Computed values

Task: estimate the HSE06 on r2SCAN geometries result for an H atom (neighbours Ga at 1.58 Å (which has 3 O); nearest O at 2.44 and 2.61 Å) at an O vacancy holding one H (charge 0; as H on metal; the missing O was bonded to 1 In, 2 Ga and 1 Zn; nearest metals Ga at 1.8 Å, In at 2.5 Å, Ga at 2.6 Å, Zn at 2.6 Å and Zn at 3.3 Å) in underdense amorphous InGaZnO4 of density 5.53 g/cm³ (remark: not checked against measurements; a learned potential made the glass; it may ionize in a larger cell; this form is never the stable one in HSE06).
Answer: isotropic ¹H hyperfine coupling 11.1 MHz, principal ¹H hyperfine value (smallest in size) 9.1 MHz, principal ¹H hyperfine value (middle in size) 10.0 MHz and principal ¹H hyperfine value (largest in size) 14.1 MHz